First-principles data

Within r2SCAN, Fe3Rh2Ga (P4/mmm) is found to have a ΔEf of -0.37 eV/atom.

Within r²SCAN+rVV10, barium zinc tungstate (P-3m1) is found to have a ΔEf of -2.76 eV/atom.

Within r2SCAN, Sr32RhSn16 (I4mm) is found to have a ΔEf of -0.69 eV/atom.

CsPt2Ga (I-42d) was studied in r²SCAN+rVV10, where its ΔEf equals 0.06 eV/atom.

Cd(OH)F (Pnma) was studied in r²SCAN+rVV10, where its ΔEf equals -1.69 eV/atom.

Within vdW-DF-cx, K2Sr2Te3 (R-3m) is found to have a ΔEf of -1.36 eV/atom.

Within r2SCAN, Ca6MgCu22 (Fm-3m) is found to have a ΔEf of -0.09 eV/atom.

NaMg14GaS16 (I4/mmm) was studied in HSE06, where its ΔEf equals -1.50 eV/atom.